First-principles data

When rhombohedral LaCaO2 (10-14) [R-3m] is calculated with r2SCAN, the surface energy σ is 0.77 J/m².
We ran r2SCAN on anti-Ruddlesden–Popper Ca4As2O (103) and found that its surface energy σ is 0.93 J/m².
When triclinic NbTa15CuAg15O48 (011) [P1] is calculated with r2SCAN (remark: may be polar), the surface energy σ is 1.11 J/m².
When orthorhombic ZnZrAs2 (001) [Pmmn] is calculated with r2SCAN, the surface energy σ is 0.74 J/m².
We ran r2SCAN on orthorhombic SnZnN2 (010) [Pna21] and found that its surface energy σ is 1.63 J/m².
We ran r2SCAN on rhombohedral Pt4Th3 (3-1-21) [R-3] (remark: perhaps lowered by a distortion) and found that its surface energy σ is 1.33 J/m².
When rhombohedral ScLaSrGeO6 (11-20) [R3] is calculated with r2SCAN, the surface energy σ is 1.28 J/m².
We ran r2SCAN on monoclinic NaH2PO4 (10-1) [P21/c] (remark: perhaps lowered by a distortion) and found that its surface energy σ is 0.36 J/m².
We ran PBEsol on trigonal InPd8B (0001) [P3m1] and found that its surface energy σ is 1.43 J/m².
When the (104) surface of Mg4Ag3Tl [P4/mmm] is calculated with r2SCAN, the surface energy σ is 0.76 J/m².
We ran RPBE on trigonal Pt7Ni2 (0001) [P-31m] and found that its surface energy σ is 0.97 J/m².
We ran r2SCAN on tetragonal Al5Ni4S (001) [I4/mmm] (spin polarization neglected) and found that its surface energy σ is 0.05 J/m².
We ran r2SCAN on monoclinic Al7CuZr4 (100) [P2/m] and found that its surface energy σ is 1.91 J/m².
We ran r2SCAN on orthorhombic ordered Hg0.25Zn0.75O (210) [Pmn21] and found that its surface energy σ is 0.86 J/m².
When the (100) surface of Zn4Be16Se19 [I-4] is calculated with r²SCAN+rVV10 (remark: perhaps lowered by a distortion), the surface energy σ is 1.14 J/m².
We ran r²SCAN+rVV10 on monoclinic Bi3Sr3Ba4KTe3 (001) [P21/m] and found that its surface energy σ is 0.50 J/m².